* diamond cubic Si in Fd-3m, cubic, sulfur–tellurium complex (S_Si–Te_Si), charge +2, atom: S with 3 Si at 2.28 to 2.29 Å, part of the defect: r2SCAN ΔSCF (remark: such values missed their lab check, which had only other elements; one k-point can split like atoms by about 0.3 eV; less sure, as charge may have moved towards the hole) S 2p core-level shift with respect to S_Si in the 0 charge state 0.44 eV, final-state component of the S 2p CLS (vs. S_Si with q = 0) 0.38 eV
* molybdenite (MoS2) in P6_3/mmc, hexagonal, molybdenum–sulfur divacancy (v_Mo–v_S), 2H polytype, at the measured lattice, charge 0, atom: S with 2 Mo at 2.35 to 2.36 Å, 2.5 Å from the defect: r2SCAN ΔSCF (remark: such values missed their lab check, which had only other elements) S 2p core-level shift relative to the perfect crystal -1.11 eV, S 2p BE shift due to initial-state effects, relative to the perfect lattice -0.79 eV, final-state relaxation contribution to the S 2p BE shift from the perfect-lattice value -0.32 eV
* monoclinic HfO2 in P2_1/c, monoclinic, sulfur–vacancy complex (S_O–v_O), charge +2, on the O site with 3 Hf at 2.04 to 2.14 Å, atom: S with 4 Hf at 2.43 to 2.71 Å and 6 O at 2.64 to 3.13 Å, part of the defect: r2SCAN ΔSCF (remark: such values missed their lab check, which had only other elements) S 2p core-level shift with respect to S_O in the 0 charge state 1.00 eV, initial-state S 2p binding-energy shift with respect to the S_O defect with charge 0 1.04 eV, final-state component of the S 2p CLS (vs. S_O with q = 0) -0.04 eV
* diamond-cubic Ge in Fd-3m, cubic, sulfur–hydrogen complex (S_Ge–H_i), at the measured lattice, charge +1, atom: S with 3 Ge at 2.39 Å, part of the defect: HSE06 ΔSCF on r2SCAN geometries (remark: such values missed their lab check, which had only other elements; one k-point can split like atoms by about 0.3 eV) S 2p core-level shift with respect to S_Ge in the 0 charge state 0.23 eV
* w-AlN, sulfur–nitrogen complex (S_N–N_i), charge 0, atom: S with 1 N at 1.67 Å and 4 Al at 2.13 to 2.65 Å, part of the defect: PBEsol ΔSCF on r2SCAN geometries (remark: such values missed their lab check, which had only other elements) S 2p core-level shift with respect to S_N in the +1 charge state -0.56 eV
* alpha-quartz SiO2 in P3_221, trigonal, sulfur–hydrogen complex (S_O–H_i), charge -1, atom: S with 2 Si at 2.02 to 2.40 Å, part of the defect: HSE06 ΔSCF on r2SCAN geometries (remark: such values missed their lab check, which had only other elements) S 2p core-level shift with respect to S_O in the 0 charge state -2.56 eV
* zincite (ZnO), sulfur–tin complex (S_O–Sn_Zn), charge +2, atom: S with 3 Zn at 2.28 to 2.29 Å and 1 Sn at 2.41 Å, part of the defect: PBEsol ΔSCF on r2SCAN geometries (remark: such values missed their lab check, which had only other elements) S 2p core-level shift with respect to S_O in the 0 charge state 1.26 eV
* 2H-WS2 in P6_3/mmc, hexagonal, carbon–carbon complex (C_S–C_S), 2H polytype, at the measured lattice, charge -2, atom: S with 3 W at 2.39 to 2.42 Å, 3.2 Å from the defect: r2SCAN ΔSCF (remark: such values missed their lab check, which had only other elements) S 2p core-level shift relative to the perfect crystal -1.01 eV, S 2p BE shift due to initial-state effects, relative to the perfect lattice -1.01 eV, final-state relaxation contribution to the S 2p BE shift from the perfect-lattice value 0.00 eV
* 4H-SiC, substitutional sulfur on the carbon site, 4H polytype, charge 0, on the C site with 4 Si at 1.88 to 1.90 Å, atom: S with 4 Si at 2.16 to 2.49 Å, part of the defect: PBEsol ΔSCF on r2SCAN geometries (remark: such values missed their lab check, which had only other elements) S 2p core-level shift with respect to S_C in the +2 charge state -1.37 eV
* diamond (C), sulfur on a lattice site, charge 0, atom: S with 4 C at 1.71 to 1.74 Å, part of the defect: HSE06 ΔSCF on r2SCAN geometries (remark: such values missed their lab check, which had only other elements) S 2p core-level shift with respect to S_C in the +2 charge state -5.30 eV
* β-Ga2O3 in C2/m, S on O's site, charge +2, on the O site with 3 Ga at 1.84 to 1.94 Å, atom: S with 1 O at 1.69 Å and 3 Ga at 2.25 to 2.68 Å, part of the defect: r2SCAN ΔSCF (remark: such values missed their lab check, which had only other elements) S 2p core-level shift with respect to S_O in the 0 charge state 2.99 eV, initial-state S 2p binding-energy shift with respect to the S_O defect with charge 0 2.90 eV, final-state component of the S 2p CLS (vs. S_O with q = 0) 0.09 eV
* amorphous Al2O3 on monolayer MoS2, S atom (bonded to 1 O at 1.53 Å and 3 Mo at 2.37 to 2.39 Å; 1.5 Å from the defect's centre; 1.3 Å into the monolayer MoS2 from the interface) at an O dangling bond (backed by one Al) (charge +1; 0.2 Å into the amorphous Al2O3 from the interface) in a stack: PBEsol ΔSCF on HSE06+D3(BJ) geometries (remark: atoms' shifts narrowly missed their lab check; one small model of the interface; atoms move off their sites) ΔEB(S 2p) relative to the same atom in the defect-free system 2.61 eV, S 2p initial-state shift referenced to the same atom without the defect 2.49 eV, S 2p ΔBE, final-state part (with defect minus without, same atom) 0.12 eV